DFT results

Task: estimate the r²SCAN on r²SCAN+rVV10 geometries result for an N atom (in C9H17N2Zr; bonded to 2 C and Zr; one of 2 alike) of reacted ZrCp(NMe2)3 (split into C9H17FN2Zr (with F from the slab, on F) and C2H6N (on Si)) on Si(100)-(2×1), with one F on each dimer atom (coverage 0.85 per nm²) (remark: other products may be lower).
Answer: Bader charge of N (ground state) -1.28 e, Bader charge of N (with the core hole, counting its charge) -1.21 e, adsorbate's gain of Bader electrons with the core hole (which overstates the charge transfer) 0.13 and range of the initial-state N 1s shifts over the like atoms (highest less lowest) 0.32 eV

Task: estimate the r²SCAN on r²SCAN+rVV10 geometries result for an N atom (in C8H21N2Si; bonded to 2 C and Si, and to Si of the surface) of reacted SiH2(NEt2)2 (split into C8H21N2Si (on N and Si) and H (on Si)) on beta-Si$_3$N$_4$ (0001) (clean surface) (at a coverage of 0.67/nm²) (remark: the surface is metastable, as it has a lower form; other products may be lower).
Answer: Bader charge of N (ground state) -1.60 e, Bader charge of N (with the core hole, counting its charge) -1.38 e and adsorbate's gain of Bader electrons with the core hole (which overstates the charge transfer) 0.21

Task: estimate the r²SCAN on r²SCAN+rVV10 geometries result for an N atom (bonded to 2 C and Hf, and to Ga of the surface; N-C 1.47 to 1.48 Å, N-Hf 2.52 Å, N-surface Ga 1.94 Å; one of 2 alike) of intact adsorbed Hf(NMe2)4 on bare β-Ga2O3(010) (coverage 0.73 per nm²) (remark: the surface is metastable, as it has a lower form; partly dissociated, with a bond stretched by over 18%; a bond of the surface opens).
Answer: Bader charge of N (ground state) -1.26 e, Bader charge of N (with the core hole, counting its charge) -1.19 e, adsorbate's gain of Bader electrons with the core hole (which overstates the charge transfer) 0.28 and range of the initial-state N 1s shifts over the like atoms (highest less lowest) 0.06 eV

Task: estimate the r²SCAN on r²SCAN+rVV10 geometries result for an N atom (bonded to 2 C and Si, and to Mo of the surface; one of 2 alike) of intact adsorbed SiH2(NEt2)2 on clean Mo(110) (at a coverage of 0.65/nm²) (remark: at best metastable, as a reacted form is lower).
Answer: Bader charge of N (ground state) -1.47 e, Bader charge of N (with the core hole, counting its charge) -1.31 e and adsorbate's gain of Bader electrons with the core hole (which overstates the charge transfer) 0.58

Task: estimate the r²SCAN on r²SCAN+rVV10 geometries result for an N atom (in C8H26HfN4; bonded to H, 2 C and Hf; donating an H bond to O; one of 2 alike) of reacted Hf(NMe2)4 (turned into C8H26HfN4 (with H2 from the slab, on O)) on AlN(0001), with OH on three in four of the top Al atoms and H2O on the rest (coverage 1.00 per nm²) (remark: the slab has an unscreened polarization field; the surface is metastable, as it has a lower form; other products may be lower).
Answer: Bader charge of N (ground state) -1.28 e, Bader charge of N (with the core hole, counting its charge) -1.23 e, adsorbate's gain of Bader electrons with the core hole (which overstates the charge transfer) 0.13 and range of the initial-state N 1s shifts over the like atoms (highest less lowest) 0.24 eV

Q: What does r²SCAN on r²SCAN+rVV10 geometries give for an N atom (bonded to 3 Co of the surface) of adsorbed atomic N on bare Co(0001) (coverage 1.19 per nm²)?
A: The Bader charge of N (ground state) is -0.94 e, the Bader charge of N (with the core hole, counting its charge) is -1.01 e, the local spin moment of N (ground state) is 0.09 μB, the local spin moment of N (with the core hole) is 0.24 μB and the adsorbate's gain of Bader electrons with the core hole (which overstates the charge transfer) is 1.07.

Task: estimate the r²SCAN on r²SCAN+rVV10 geometries result for an N atom (in C2H6N; bonded to 2 C, and to Hf of the surface; N-C 1.45 to 1.46 Å, N-surface Hf 2.14 Å) of the adsorbed product of the step Hf(NMe2)3* → Hf(NMe2)2* + NMe2* (earlier: Hf(NMe2)4 dissociates at its bond to NMe2) on bare monoclinic HfO2(-111) (coverage 0.76 per nm²) (remark: the product may have lower forms).
Answer: Bader charge of N (ground state) -1.25 e, Bader charge of N (with the core hole, counting its charge) -1.19 e and adsorbate's gain of Bader electrons with the core hole (which overstates the charge transfer) 0.26

Task: estimate the r2SCAN result for Mg on B's site next to N on B's site in h-BN (space group P63/mmc) (at the measured lattice, charge -1).
Answer: Bader charge of N (one atom 3.0 Å from the defect's centre) -1.53 e, Bader charge of B (mean over 2 atoms 3.1 Å from the defect's centre) 2.21 e, Bader charge of N (one atom 3.2 Å from the defect's centre) -2.28 e, Bader charge of B (one atom 3.4 Å from the defect's centre) 2.21 e, Bader charge of B (one atom 3.5 Å from the defect's centre) 2.21 e and Bader charge of B (one atom 3.6 Å from the defect's centre) 2.21 e

Q: What does r²SCAN on r²SCAN+rVV10 geometries give for an N atom (bonded to H and 2 Si, and to Si of the surface) of intact adsorbed SiMe3(NHSiMe3) on clean (010) face of orthorhombic NiSi (Pnma, shortest axis b) (at a coverage of 0.44/nm²) (remark: the thin slab distorts; the surface is metastable, as it has a lower form; at best metastable, as a reacted form is lower)?
A: The Bader charge of N (ground state) is -1.97 e, the Bader charge of N (with the core hole, counting its charge) is -1.65 e and the adsorbate's gain of Bader electrons with the core hole (which overstates the charge transfer) is 0.37.

Task: estimate the r²SCAN on r²SCAN+rVV10 geometries result for a surface N atom (bonded to 3 Ga, and to Ti of the adsorbate; 0.1 Å above the adsorbate-free surface's top heavy atom) beside intact adsorbed Ti(NMe2)4 on pristine GaN(10$\bar{1}$0) (at a coverage of 1.01/nm²) (remark: partly dissociated, with a bond stretched by over 18%).
Answer: Bader charge of N (ground state) -1.61 e and Bader charge of N (with the core hole, counting its charge) -1.36 e

Q: What does r²SCAN on r²SCAN+rVV10 geometries give for an N atom (bonded to 2 C and Hf) of intact adsorbed HfCp(NMe2)3 on clean Rh(111) (at a coverage of 1.01/nm²) (remark: partly dissociated, with a bond stretched by over 18%)?
A: The Bader charge of N (ground state) is -1.28 e.

Q: What does r²SCAN on r²SCAN+rVV10 geometries give for an N atom (bonded to 2 C and Si) of intact adsorbed SiH3(NiPr2) on p(2×2) asymmetric-dimer reconstruction of clean Ge(100) (at a coverage of 0.78/nm²)?
A: The Bader charge of N (ground state) is -1.55 e, the Bader charge of N (with the core hole, counting its charge) is -1.33 e and the adsorbate's gain of Bader electrons with the core hole (which overstates the charge transfer) is 0.22.